Calculated properties

compound; system; functional; alloy formation energy referenced to the corresponding MgZnBr4 and MgZnCl4 sheets [meV per atom]
MgZnBrCl3; two-dimensional (2D) nanosheet; PBEsol; -2.108